Calculated properties

Calculations on ScMgNb intermetallic (#129) with DFT (r2SCAN) yield a bulk modulus of 66 GPa.

With DFT (r2SCAN), we obtain for the (10-10) surface of Mg3Au2Zn (P-3m1) a work function of 3.84 eV.

With hybrid DFT (HSE06), we obtain for yttrium copper sulfide (YCuS2) (#194) a calculated band gap of 2.87 eV.

Calculations on Mg4Al3 (P6/mmm) with r2SCAN+rVV10 yield an energy of formation of 0.03 eV per atom.